Simulation summary

We ran DD-PBE0 on HSE06 geometries on the point defect V_O in rutile titanium dioxide (charge 0, spin 1, about C1 symmetry, nucleus: O with 3 Ti at 1.87 to 2.00 Å, 4.04 Å from the atom with the most spin) (remark: the sign means little, as η is near 1) and found that its ¹⁷O CQ is -1.23 MHz.
We ran r²SCAN on HSE06 geometries on F on O's site next to a vacancy of Zn in wurtzite ZnO [P63mc] (charge +1, spin 1, about Cs symmetry, nucleus: O with 3 Zn at 2.00 to 2.02 Å, with the most spin, mean of 2 alike) and found that its ¹⁷O CQ is -6.72 MHz and its spin-up minus spin-down electron count in the atom's Voronoi cell is 0.564 electrons.